Relaxed structures from a DFT study of these cases:
- an O vacancy with added H near the interface of amorphous HfO2 on amorphous SiO2
- an O vacancy near the interface of amorphous HfO2 on amorphous SiO2

They can include metastable forms and reference structures, such as a clean host or a free molecule. Learned potentials proposed many of the starting structures, and made any amorphous part.

A periodic cell (HHf40O149Si35, charge +3), relaxed in r2SCAN:
225
Lattice="11 0 0 0 11 0 0 0 24.3671" pbc="T T T"
O 7.243 3.76 0.143
Si 8.19 2.427 0.167
Hf 3.324 10.753 0.264
O 1.43 3.095 0.45
O 0.939 8.734 0.528
O 7.251 1.275 0.912
Hf 4.371 7.599 0.903
O 9.538 2.841 1.063
O 9.195 8.875 1.102
Hf 0.104 4.481 1.233
O 6.258 8.134 1.175
Hf 10.845 10.313 1.235
O 1.62 0.376 1.341
Hf 7.373 10.114 1.383
O 8.508 6.261 1.698
O 4.044 0.889 1.927
O 3.435 9.282 1.994
O 9.223 0.238 2.242
Hf 2.33 2.188 2.158
O 0.282 6.298 2.3
O 4.244 3.324 2.496
O 3.434 6.738 2.488
Hf 5.747 1.931 2.639
O 1.69 4.169 2.74
Hf 9.565 7.724 2.83
O 0.186 9.096 2.91
O 6.011 10.698 2.867
Hf 9.4 2.061 3.041
O 7.5 2.959 3.026
O 0.428 1.938 3.136
O 7.876 8.93 3.067
O 9.85 4.222 3.161
Hf 1.73 7.788 3.246
Hf 7.828 5.029 3.255
Hf 3.866 5.039 3.597
Hf 3.853 10.506 3.567
O 5.907 5.392 3.684
O 2.619 1.089 4.052
Hf 0.312 5.15 4.295
O 8.488 6.629 4.331
O 10.924 7.273 4.508
O 5.364 1.71 4.58
O 2.126 6.066 4.585
O 2.763 8.893 4.56
Hf 6.912 9.508 4.628
O 7.609 0.461 4.852
H 6.821 1.078 4.92
O 4.953 10.008 5.144
Hf 1.051 1.789 5.151
O 9.839 2.104 5.183
O 3.794 3.84 5.276
O 1.212 3.781 5.497
O 7.636 4.338 5.468
O 6.125 7.859 5.466
O 4.346 6.202 5.591
O 8.723 9.225 5.67
O 0.226 0.024 5.87
Hf 6.373 5.93 5.912
O 10.121 5.257 6.027
Hf 9.676 7.308 6.128
Hf 4.113 8.323 6.114
Hf 9.2 0.209 6.162
Hf 4.403 2.199 6.331
Hf 2.675 5.149 6.534
Hf 9.085 3.519 6.633
O 2.421 1.641 6.705
O 8.142 1.664 7.139
O 7.974 6.671 7.06
O 0.301 8.016 7.15
O 5.05 0.536 7.44
O 3.079 7.019 7.414
O 2.707 9.794 7.365
O 5.785 3.002 7.618
Hf 0.741 9.981 7.551
O 10.947 3.047 7.882
O 3.333 3.742 7.929
O 5.059 8.761 7.862
O 9.614 10.428 7.921
O 1.184 5.468 7.969
O 5.758 5.785 8.036
Hf 6.628 1.261 8.506
O 8.717 4.208 8.508
Hf 1.787 2.25 8.588
Hf 1.642 7.336 8.793
O 0.754 0.54 8.87
Hf 4.033 10.338 8.905
Hf 7.786 6.094 8.985
Hf 10.77 4.622 9.216
Hf 4.977 4.114 9.273
O 9.767 6.484 9.265
O 3.388 1.297 9.43
Hf 4.872 7.401 9.351
O 0.445 8.932 9.512
O 3.166 8.501 9.616
O 6.104 10.531 9.6
O 8.399 1.387 9.748
O 6.923 7.699 9.736
Hf 9.905 0.01 9.893
O 3.743 5.821 9.91
O 5.926 2.346 10.099
O 1.294 3.502 10.249
O 6.763 4.779 10.228
O 1.034 6.244 10.478
Hf 7.925 3.148 10.725
O 9.043 9.325 10.673
O 9.814 3.811 10.945
Hf 10.395 7.721 10.889
O 3.886 3.657 11.016
Hf 7.025 9.381 11.057
O 3.857 10.588 11.214
O 5.097 8.343 11.255
O 10.724 0.93 11.351
Hf 4.091 1.669 11.428
Hf 2.539 5.103 11.526
O 8.944 6.684 11.849
Hf 0.211 2.678 11.995
O 7.388 0.002 12.089
Si 4.161 9.322 12.185
O 2.292 1.891 12.339
O 7.76 2.565 12.537
O 0.369 7.895 12.549
O 5.383 1.551 12.864
O 1.073 4.393 12.983
O 3.491 5.949 12.999
O 7.27 8.243 12.967
O 2.932 8.719 13.021
Si 6.965 1.231 13.052
Si 8.401 7.075 13.308
O 5.264 9.77 13.324
Si 1.832 1.449 13.886
O 0.319 1.981 13.858
O 1.97 10.878 13.992
O 7.727 5.871 14.13
Si 0.078 7.642 14.119
Si 6.167 8.7 14.149
O 9.69 4.207 14.223
O 9.471 7.818 14.271
Si 4.338 6.064 14.38
O 5.361 7.343 14.38
Si 2.322 9.379 14.396
Si 0.277 4.611 14.462
O 7.4 0.914 14.56
O 5.088 4.636 14.576
O 0.475 6.19 14.658
O 2.839 2.186 14.877
O 0.974 8.693 14.933
Si 8.431 4.779 15.123
O 7.049 9.402 15.294
O 3.432 9.329 15.56
O 7.253 3.82 15.706
O 3.492 6.314 15.749
Si 7.672 10.874 15.749
O 0.74 3.904 15.822
Si 5.636 3.927 15.945
O 4.987 2.468 16.241
O 9.226 10.94 16.216
Si 3.44 2.017 16.378
O 9.169 5.467 16.382
O 3.134 0.528 16.89
O 0.344 1.432 16.861
O 6.841 0.312 17.047
Si 0.934 2.951 17.118
Si 3.394 9.957 17.059
O 5.108 4.84 17.193
Si 4.237 6.221 17.203
Si 10.038 0.64 17.45
O 2.538 2.941 17.356
O 5.353 7.372 17.435
O 4.795 9.851 17.774
Si 8.964 5.708 17.966
O 2.392 9.089 17.978
O 7.667 6.577 18.189
Si 6.208 10.404 18.202
O 9.197 1.783 18.265
O 0.192 3.497 18.449
O 3.13 6.492 18.351
O 7.075 9.073 18.525
O 10.241 6.487 18.554
Si 6.495 7.558 18.57
O 10.353 10.504 18.57
O 8.715 4.312 18.731
Si 9.73 3.109 19.043
Si 2.619 7.883 19.05
O 6.038 0.316 19.501
O 1.237 7.611 19.774
Si 10.714 7.173 19.926
O 5.968 7.169 20.058
Si 9.901 10.133 20.087
O 3.657 8.357 20.221
O 9.869 8.524 20.271
O 8.455 10.741 20.485
Si 7.076 0.552 20.689
O 9.774 2.914 20.666
O 7.307 2.133 20.811
O 10.598 6.085 21.146
Si 4.779 7.564 21.076
O 10.973 10.815 21.112
Si 8.468 2.897 21.614
O 4.083 6.251 21.729
O 6.329 0.071 22.035
O 7.91 4.357 22.03
O 5.423 8.547 22.23
Si 0.508 0.296 22.537
O 1.124 1.807 22.476
O 1.166 7.436 22.635
O 2.736 4.052 22.732
Si 10.832 6.459 22.703
O 5.306 4.157 22.77
Si 3.989 5.11 22.883
O 1.797 10.246 22.924
O 8.7 2.103 23.035
Si 6.104 9.813 22.971
Si 6.791 4.622 23.171
O 9.547 7.26 23.212
Si 2.171 2.673 23.371
O 6.774 6.173 23.54
Si 1.703 8.654 23.495
O 7.514 9.399 23.693
O 10.511 0.051 23.775
O 0.047 5.274 23.816
O 3.295 1.633 23.903
O 3.288 8.629 23.876
O 3.978 5.901 24.306
Hf 8.007 7.447 24.348
O 5.297 10.338 24.303

A periodic cell (HHf40O149Si35, charge +2, net moment 1 μB), relaxed in r2SCAN:
225
Lattice="11 0 0 0 11 0 0 0 24.3671" pbc="T T T"
O 7.074 3.71 0.087
Hf 8.063 7.349 0.122
Si 8.031 2.391 0.163
Hf 3.334 10.714 0.22
O 1.215 3.249 0.579
O 0.844 8.685 0.57
O 7.018 1.289 0.901
Hf 4.365 7.556 0.888
O 9.333 2.789 1.09
Hf 10.636 4.601 1.131
O 6.272 8.015 1.203
O 1.672 0.201 1.348
O 9.072 8.714 1.39
Hf 7.282 10.069 1.431
Hf 10.835 10.328 1.355
O 8.742 5.846 1.513
O 4.018 0.861 1.867
O 3.52 9.256 1.854
O 9.027 0.142 1.954
Hf 2.257 2.074 2.065
O 0.671 5.845 2.295
Hf 5.707 1.937 2.538
O 4.213 3.345 2.498
O 3.459 6.679 2.48
O 0.216 1.38 2.992
O 7.4 2.98 2.982
O 0.2 9.07 3.014
O 5.892 10.867 2.958
Hf 9.285 1.857 3.1
O 9.83 4.084 3.239
Hf 7.925 4.95 3.181
Hf 1.642 7.576 3.229
O 7.525 9.071 3.238
O 1.569 3.448 3.416
Hf 9.344 8.219 3.393
Hf 3.739 10.417 3.487
O 5.996 5.448 3.628
Hf 4.018 5.052 3.658
O 2.68 1.046 3.983
O 8.192 0.557 4.346
Hf 0.389 4.93 4.344
O 8.334 6.61 4.347
O 10.9 7.042 4.416
O 2.799 8.747 4.447
O 2.19 5.959 4.598
O 5.651 1.922 4.743
Hf 6.761 10.027 4.781
H 6.435 2.478 4.927
Hf 1.157 1.932 5.013
O 10.005 2.255 5.225
O 4.768 10.21 5.181
O 3.899 3.871 5.327
O 9.223 9.063 5.295
O 7.609 4.325 5.492
O 4.499 6.295 5.549
O 6.197 8.168 5.495
O 0.341 0.096 5.747
Hf 6.556 6.181 5.686
O 1.287 3.837 5.832
Hf 9.27 0.26 6.027
O 10.14 5.212 6.048
Hf 4.154 8.388 6.115
Hf 9.841 7.229 6.225
Hf 4.403 2.261 6.477
Hf 9.06 3.52 6.637
Hf 2.759 5.172 6.569
O 2.442 1.642 6.674
O 8.178 1.663 7.048
O 8.048 6.763 7.053
O 0.471 8 7.108
O 2.79 9.783 7.318
O 3.157 7.05 7.413
Hf 0.815 10.024 7.358
O 5.063 0.553 7.465
O 5.875 2.993 7.679
O 9.712 10.349 7.786
O 3.426 3.702 7.931
O 5.104 8.791 7.887
O 10.941 3.033 8.008
O 1.273 5.482 8.019
O 5.821 5.816 8.099
Hf 6.713 1.204 8.461
Hf 1.792 2.261 8.545
O 8.736 4.214 8.531
O 0.852 0.492 8.752
Hf 1.705 7.38 8.803
Hf 4.052 10.354 8.916
Hf 7.797 6.084 8.964
Hf 10.815 4.643 9.231
O 9.808 6.511 9.196
Hf 5.076 4.128 9.302
Hf 4.924 7.411 9.336
O 3.399 1.31 9.433
O 0.455 8.945 9.492
O 3.2 8.528 9.626
O 6.128 10.525 9.61
O 8.471 1.316 9.684
O 6.965 7.683 9.767
Hf 10.023 10.93 9.761
O 3.772 5.835 9.911
O 5.996 2.3 10.098
O 1.374 3.536 10.258
O 6.839 4.747 10.264
O 1.063 6.276 10.491
O 9.077 9.336 10.635
Hf 7.993 3.087 10.682
O 9.865 3.804 10.943
Hf 10.418 7.728 10.853
O 3.967 3.674 11.028
Hf 7.068 9.391 11.035
O 10.815 0.941 11.196
O 3.891 10.603 11.227
O 5.132 8.358 11.26
Hf 4.158 1.683 11.406
Hf 2.576 5.102 11.496
O 8.964 6.691 11.822
Hf 0.271 2.656 11.943
O 7.398 10.97 12.134
Si 4.188 9.328 12.185
O 2.353 1.903 12.33
O 7.834 2.524 12.51
O 0.359 7.943 12.531
O 5.426 1.572 12.874
O 1.089 4.382 12.975
O 3.507 5.953 12.995
O 7.278 8.24 12.961
O 2.944 8.715 13
Si 7.001 1.23 13.061
Si 8.408 7.069 13.278
O 5.256 9.768 13.36
O 0.341 1.952 13.808
Si 1.865 1.454 13.86
O 2.012 10.885 13.979
O 7.733 5.854 14.089
Si 0.076 7.655 14.092
Si 6.184 8.699 14.147
O 9.701 4.202 14.231
O 9.468 7.805 14.26
Si 0.289 4.617 14.436
Si 4.349 6.068 14.373
O 5.385 7.338 14.399
Si 2.327 9.376 14.369
O 7.416 0.932 14.587
O 5.09 4.635 14.577
O 0.483 6.2 14.62
O 2.837 2.203 14.879
O 0.971 8.706 14.911
Si 8.433 4.782 15.103
O 7.069 9.406 15.295
O 3.42 9.316 15.55
O 7.256 3.825 15.702
O 3.496 6.315 15.742
O 0.748 3.936 15.819
Si 7.686 10.875 15.76
Si 5.638 3.927 15.943
O 4.989 2.467 16.247
O 9.243 10.938 16.231
Si 3.438 2.025 16.374
O 9.145 5.498 16.361
O 0.343 1.472 16.833
O 3.124 0.534 16.881
Si 3.387 9.961 17.036
O 6.876 0.293 17.081
Si 0.939 2.982 17.113
O 5.107 4.84 17.192
Si 4.232 6.22 17.197
Si 10.048 0.684 17.44
O 2.543 2.954 17.357
O 5.347 7.367 17.446
O 4.801 9.853 17.722
Si 8.97 5.745 17.944
O 2.39 9.103 17.972
O 9.188 1.83 18.23
O 7.664 6.588 18.209
Si 6.195 10.392 18.214
O 3.121 6.5 18.342
O 0.203 3.5 18.466
O 10.249 6.558 18.482
Si 6.472 7.539 18.598
O 7.037 9.058 18.584
O 10.417 10.6 18.594
O 8.747 4.359 18.734
Si 9.727 3.13 19.046
Si 2.622 7.896 19.041
O 5.986 0.292 19.518
O 1.241 7.62 19.769
Si 10.698 7.236 19.867
O 5.929 7.11 20.071
Si 9.917 10.206 20.088
O 3.67 8.381 20.198
O 9.878 8.596 20.211
O 8.452 10.797 20.422
Si 7.047 0.538 20.686
O 9.71 2.898 20.667
O 7.23 2.125 20.815
O 10.491 6.163 21.08
Si 4.746 7.55 21.081
O 10.934 10.861 21.181
Si 8.399 2.881 21.619
O 3.965 6.276 21.713
O 7.854 4.348 22.021
O 6.379 10.988 22.045
O 5.429 8.497 22.242
Si 0.454 0.308 22.628
O 1.016 1.846 22.602
Si 10.684 6.558 22.636
O 1.062 7.473 22.625
O 5.23 4.205 22.667
O 2.618 4.086 22.782
Si 3.9 5.121 22.862
O 8.595 2.069 23.039
Si 6.16 9.731 22.991
O 1.76 10.261 22.975
Si 6.711 4.634 23.14
O 9.452 7.437 23.145
Si 1.986 2.785 23.514
Si 1.625 8.644 23.542
O 6.775 6.165 23.571
O 10.786 5.313 23.691
O 3.223 8.585 23.847
O 7.535 9.338 23.777
O 10.485 0.013 23.865
O 3.091 1.776 24.158
O 3.945 5.876 24.288
O 5.307 10.272 24.293

A periodic cell (HHf40O149Si35, charge +2, net moment 1 μB), relaxed in r2SCAN:
225
Lattice="11 0 0 0 11 0 0 0 24.3671" pbc="T T T"
O 7.216 3.828 0.129
Hf 8.065 7.478 0.107
Si 8.077 2.441 0.193
Hf 3.377 10.737 0.245
O 1.387 3.254 0.513
O 0.993 8.755 0.752
O 7.047 1.36 0.911
Hf 4.385 7.595 0.891
O 9.407 2.806 1.108
O 6.262 8.112 1.132
Hf 10.871 4.444 1.192
O 1.717 0.354 1.307
O 9.142 8.884 1.266
Hf 7.29 10.172 1.371
Hf 10.857 10.482 1.493
O 8.647 6.332 1.846
O 4.111 0.904 1.886
O 3.589 9.345 1.894
O 8.981 0.221 1.968
Hf 2.427 2.151 2.033
O 0.706 5.9 2.27
O 4.187 3.416 2.515
O 3.454 6.747 2.475
Hf 5.712 1.982 2.719
O 7.389 3.069 3.007
O 0.116 9.098 3.047
O 5.949 10.793 2.953
O 0.076 1.205 3.05
Hf 9.202 1.89 3.125
Hf 9.307 8.046 3.144
O 7.571 8.996 3.118
O 9.808 4.17 3.195
Hf 1.608 7.658 3.181
O 1.38 3.426 3.253
Hf 7.903 5.038 3.277
Hf 3.848 10.5 3.523
Hf 4.026 5.158 3.651
O 5.98 5.528 3.676
O 2.588 1.037 3.89
Hf 0.368 4.974 4.331
O 8.11 0.577 4.359
O 10.873 7.062 4.364
O 2.826 8.792 4.435
O 8.314 6.638 4.496
O 5.255 1.722 4.618
O 2.17 5.992 4.574
Hf 6.881 9.881 4.713
Hf 1.088 1.896 4.924
O 9.954 2.273 5.196
O 3.859 3.924 5.282
O 9.059 9.093 5.265
O 4.862 10.147 5.257
O 7.598 4.361 5.525
O 6.169 8.096 5.506
O 4.448 6.283 5.58
O 0.304 0.106 5.733
O 1.279 3.819 5.739
Hf 6.527 6.147 5.817
Hf 9.229 0.263 6.006
O 10.126 5.231 6.028
Hf 9.741 7.29 6.121
Hf 4.116 8.33 6.09
Hf 4.402 2.317 6.311
H 5.041 10.85 6.539
O 2.454 1.644 6.588
Hf 9.059 3.537 6.618
Hf 2.71 5.173 6.551
O 8.183 1.667 7.064
O 8.053 6.778 7.123
O 0.402 8.014 7.074
O 5.031 0.463 7.344
O 2.762 9.765 7.322
Hf 0.785 10.025 7.316
O 3.123 7.034 7.436
O 5.826 2.901 7.667
O 9.704 10.356 7.771
O 3.394 3.735 7.909
O 5.055 8.775 7.889
O 10.971 3.017 7.97
O 1.219 5.487 7.991
O 5.829 5.783 8.054
Hf 6.735 1.173 8.457
Hf 1.82 2.237 8.469
O 8.748 4.189 8.534
O 0.876 0.469 8.739
Hf 1.624 7.376 8.763
Hf 7.816 6.063 9.001
Hf 3.972 10.273 8.966
Hf 10.819 4.601 9.227
Hf 5.061 4.076 9.274
O 9.805 6.462 9.281
Hf 4.897 7.368 9.32
O 3.454 1.279 9.371
O 0.404 8.947 9.501
O 3.148 8.477 9.638
O 6.071 10.514 9.583
O 8.449 1.269 9.663
O 6.926 7.647 9.773
Hf 10.038 10.859 9.75
O 3.806 5.782 9.915
O 6.009 2.269 10.085
O 1.384 3.498 10.229
O 6.827 4.707 10.243
O 1.083 6.268 10.484
O 9.047 9.288 10.634
Hf 7.998 3.056 10.662
O 9.875 3.753 10.935
Hf 10.413 7.699 10.892
O 3.961 3.624 11.005
Hf 7.04 9.37 11.02
O 10.786 0.898 11.186
O 5.1 8.344 11.24
O 3.828 10.565 11.226
Hf 4.168 1.646 11.381
Hf 2.574 5.069 11.476
Hf 0.292 2.607 11.916
O 8.981 6.66 11.882
O 7.385 10.96 12.091
Si 4.165 9.3 12.19
O 2.365 1.861 12.315
O 7.823 2.512 12.491
O 0.374 7.952 12.551
O 5.422 1.543 12.858
O 1.067 4.355 12.95
Si 7.003 1.211 13.036
O 3.498 5.913 12.982
O 7.281 8.232 12.952
O 2.956 8.677 13.044
Si 8.419 7.079 13.323
O 5.259 9.76 13.332
O 0.351 1.911 13.785
Si 1.878 1.426 13.853
O 2.041 10.859 13.999
Si 0.089 7.654 14.111
Si 6.176 8.686 14.131
O 9.678 4.198 14.235
O 7.742 5.895 14.174
O 9.484 7.838 14.282
Si 0.272 4.598 14.413
Si 4.338 6.053 14.359
O 5.364 7.33 14.359
Si 2.353 9.354 14.411
O 7.453 0.899 14.547
O 5.096 4.633 14.58
O 0.472 6.18 14.604
O 2.841 2.195 14.867
O 0.998 8.679 14.948
Si 8.443 4.785 15.148
O 7.06 9.384 15.281
O 3.449 9.31 15.594
O 7.254 3.834 15.734
O 3.488 6.317 15.726
Si 7.663 10.859 15.747
O 0.74 3.9 15.783
Si 5.635 3.942 15.958
O 4.972 2.489 16.262
O 9.193 10.913 16.297
Si 3.425 2.03 16.371
O 9.195 5.453 16.412
O 0.306 1.455 16.848
O 3.122 0.536 16.874
O 6.763 0.307 16.995
Si 0.908 2.969 17.096
Si 3.372 9.968 17.078
O 5.103 4.868 17.196
Si 4.231 6.25 17.181
O 2.511 2.945 17.348
O 5.347 7.405 17.402
Si 10.022 0.669 17.486
O 4.742 9.871 17.855
Si 8.967 5.738 17.985
O 2.345 9.111 17.986
O 7.662 6.612 18.152
Si 6.178 10.43 18.198
O 9.164 1.823 18.268
O 3.126 6.529 18.33
O 0.166 3.519 18.431
Si 6.483 7.583 18.546
O 7.055 9.102 18.515
O 10.229 6.538 18.576
O 10.415 10.6 18.647
O 8.712 4.359 18.782
Si 9.713 3.135 19.062
Si 2.612 7.907 19.054
O 6.056 0.376 19.473
O 1.253 7.604 19.812
Si 10.713 7.22 19.949
O 5.952 7.176 20.027
Si 9.928 10.199 20.148
O 3.666 8.394 20.201
O 9.899 8.588 20.281
O 8.46 10.787 20.469
Si 7.079 0.588 20.677
O 9.764 2.912 20.683
O 7.292 2.169 20.818
Si 4.775 7.586 21.06
O 10.566 6.149 21.174
O 10.935 10.858 21.246
Si 8.455 2.914 21.641
O 4.049 6.285 21.7
O 6.339 0.054 22.002
O 7.929 4.392 22.023
O 5.443 8.548 22.211
O 1.11 1.82 22.6
Si 0.481 0.302 22.687
O 2.723 4.086 22.724
O 5.328 4.231 22.703
Si 10.729 6.524 22.74
O 1.11 7.427 22.804
Si 3.989 5.142 22.857
Si 6.159 9.795 22.951
O 1.765 10.236 23.029
O 8.627 2.107 23.062
Si 6.806 4.691 23.157
O 9.51 7.435 23.192
Si 2.135 2.759 23.44
O 6.842 6.228 23.56
Si 1.656 8.651 23.663
O 7.553 9.41 23.705
O 10.767 5.27 23.8
O 10.527 0.061 23.944
O 3.276 8.617 23.873
O 3.251 1.783 24.095
O 3.993 5.901 24.284
O 5.342 10.35 24.263

A periodic cell (HHf40O149Si35, charge +2, net moment 1 μB), relaxed in r2SCAN:
225
Lattice="11 0 0 0 11 0 0 0 24.3671" pbc="T T T"
O 7.195 3.783 0.114
Hf 8.046 7.465 0.118
Si 8.088 2.42 0.164
Hf 3.371 10.728 0.212
O 1.385 3.233 0.54
O 0.916 8.734 0.687
O 7.096 1.314 0.891
Hf 4.369 7.575 0.893
O 9.426 2.798 1.069
Hf 10.879 4.475 1.151
O 6.25 8.108 1.153
O 1.72 0.271 1.309
O 9.113 8.896 1.275
Hf 7.283 10.157 1.397
Hf 10.847 10.439 1.466
O 4.073 0.889 1.88
O 8.653 6.331 1.857
O 3.55 9.288 1.872
O 9.006 0.2 2.124
Hf 2.339 2.077 2.091
O 0.739 5.867 2.258
O 4.185 3.376 2.517
O 3.47 6.709 2.489
Hf 5.7 1.983 2.665
O 0.198 1.336 2.94
O 5.93 10.795 2.937
O 7.428 3.05 2.956
O 0.126 9.075 3.027
Hf 9.293 1.966 3.068
O 9.843 4.165 3.16
Hf 1.625 7.628 3.197
Hf 9.303 8.047 3.152
O 7.568 9.017 3.153
Hf 7.905 5.026 3.304
O 1.487 3.445 3.354
Hf 3.816 10.441 3.492
Hf 4.013 5.096 3.679
O 5.982 5.471 3.689
O 2.634 1.017 3.953
Hf 0.393 4.955 4.343
O 10.868 7.042 4.347
O 7.927 0.762 4.423
O 2.788 8.765 4.437
O 8.315 6.647 4.502
O 5.464 1.796 4.632
O 2.171 5.976 4.594
H 7.224 1.37 4.767
Hf 6.79 9.815 4.761
Hf 1.138 1.907 4.992
O 9.983 2.235 5.153
O 9.081 9.13 5.238
O 4.822 10.115 5.186
O 3.859 3.863 5.311
O 7.653 4.343 5.499
O 6.169 8.057 5.52
O 4.454 6.254 5.584
O 0.311 0.076 5.735
O 1.27 3.816 5.799
Hf 6.521 6.099 5.846
Hf 9.257 0.171 6.024
O 10.138 5.224 6.032
Hf 9.755 7.26 6.121
Hf 4.115 8.346 6.105
Hf 4.468 2.207 6.332
O 2.456 1.626 6.619
Hf 9.099 3.497 6.639
Hf 2.74 5.142 6.574
O 8.187 1.625 7.014
O 8.061 6.776 7.117
O 0.402 8.005 7.068
O 2.774 9.753 7.307
Hf 0.813 10.007 7.35
O 3.123 7.027 7.419
O 5.046 0.529 7.457
O 5.874 2.965 7.622
O 9.68 10.351 7.766
O 3.405 3.703 7.937
O 5.084 8.755 7.873
O 10.939 3.019 7.967
O 1.24 5.473 8.013
O 5.842 5.787 8.044
Hf 6.703 1.184 8.425
Hf 1.823 2.247 8.491
O 8.738 4.193 8.518
O 0.826 0.493 8.723
Hf 1.661 7.372 8.775
Hf 4.053 10.331 8.902
Hf 7.819 6.069 9.004
Hf 10.814 4.61 9.227
Hf 5.066 4.083 9.261
O 9.808 6.465 9.278
Hf 4.904 7.389 9.337
O 3.375 1.276 9.424
O 0.428 8.95 9.467
O 3.18 8.498 9.616
O 6.121 10.5 9.591
O 8.466 1.293 9.659
O 6.944 7.655 9.776
Hf 10.021 10.912 9.759
O 3.803 5.794 9.899
O 5.986 2.273 10.06
O 1.368 3.51 10.235
O 6.828 4.716 10.243
O 1.092 6.285 10.494
O 9.067 9.312 10.624
Hf 7.985 3.057 10.66
O 9.86 3.76 10.932
Hf 10.426 7.722 10.876
O 3.962 3.639 11.002
Hf 7.059 9.375 11.026
O 10.801 0.898 11.207
O 3.881 10.579 11.217
O 5.119 8.339 11.256
Hf 4.15 1.657 11.393
Hf 2.582 5.08 11.475
Hf 0.278 2.624 11.925
O 8.991 6.686 11.868
O 7.397 10.964 12.104
Si 4.185 9.314 12.185
O 2.352 1.877 12.325
O 7.819 2.517 12.492
O 0.368 7.98 12.545
O 5.422 1.552 12.859
O 1.075 4.364 12.948
Si 6.999 1.216 13.042
O 3.503 5.93 12.979
O 7.288 8.24 12.963
O 2.958 8.703 13.027
Si 8.425 7.085 13.313
O 5.265 9.766 13.344
O 0.34 1.934 13.796
Si 1.865 1.44 13.86
O 2.019 10.873 14.001
O 7.744 5.888 14.143
Si 0.09 7.665 14.103
Si 6.182 8.693 14.139
O 9.686 4.202 14.227
O 9.486 7.835 14.285
Si 0.279 4.608 14.41
Si 4.342 6.062 14.357
O 5.373 7.335 14.372
Si 2.351 9.368 14.397
O 7.441 0.912 14.557
O 5.093 4.638 14.575
O 0.479 6.191 14.589
O 2.835 2.203 14.872
O 1.002 8.685 14.942
Si 8.441 4.788 15.128
O 7.062 9.393 15.294
O 3.447 9.324 15.579
O 7.254 3.839 15.721
O 3.488 6.321 15.724
O 0.746 3.921 15.786
Si 7.667 10.869 15.753
Si 5.635 3.944 15.95
O 4.975 2.491 16.258
O 9.205 10.925 16.283
Si 3.426 2.036 16.373
O 9.185 5.471 16.389
O 0.314 1.471 16.841
O 3.116 0.544 16.879
O 6.789 0.314 17.019
Si 0.915 2.985 17.094
Si 3.372 9.974 17.065
O 5.104 4.87 17.189
Si 4.226 6.248 17.18
O 2.518 2.957 17.351
O 5.335 7.406 17.414
Si 10.027 0.686 17.472
O 4.75 9.875 17.825
Si 8.962 5.755 17.961
O 2.353 9.112 17.977
O 7.657 6.623 18.147
O 9.164 1.841 18.246
Si 6.175 10.431 18.204
O 3.115 6.522 18.327
O 0.17 3.533 18.428
O 10.227 6.558 18.543
O 7.042 9.102 18.536
Si 6.474 7.582 18.554
O 10.415 10.621 18.64
O 8.712 4.376 18.76
Si 9.711 3.152 19.042
Si 2.609 7.906 19.044
O 6.023 0.369 19.484
O 1.243 7.616 19.797
Si 10.701 7.236 19.92
O 5.947 7.163 20.035
Si 9.913 10.214 20.132
O 3.662 8.387 20.196
O 9.886 8.602 20.258
O 8.443 10.801 20.446
Si 7.059 0.588 20.677
O 9.747 2.926 20.663
O 7.268 2.171 20.814
O 10.531 6.162 21.14
Si 4.766 7.577 21.06
O 10.904 10.869 21.247
Si 8.44 2.92 21.62
O 4.034 6.277 21.697
O 6.344 0.045 22.012
O 7.909 4.392 22.022
O 5.434 8.538 22.215
O 1.056 1.837 22.613
Si 0.448 0.313 22.686
O 2.699 4.075 22.732
O 5.305 4.222 22.702
Si 10.712 6.535 22.702
O 1.088 7.443 22.742
Si 3.965 5.133 22.854
O 8.638 2.103 23.033
Si 6.157 9.782 22.957
O 1.737 10.247 23.013
Si 6.784 4.672 23.159
O 9.486 7.416 23.195
Si 2.116 2.745 23.448
O 6.822 6.201 23.597
Si 1.631 8.652 23.625
O 7.545 9.393 23.716
O 10.786 5.275 23.756
O 10.492 0.07 23.947
O 3.247 8.606 23.859
O 3.228 1.733 24.038
O 3.962 5.892 24.278
O 5.338 10.332 24.272
